Computed values

beta-Ga2O3 (space group C2/m), (100) surface, 11.9 Å film | DFT (PBEsol) | ionization energy 7.07 eV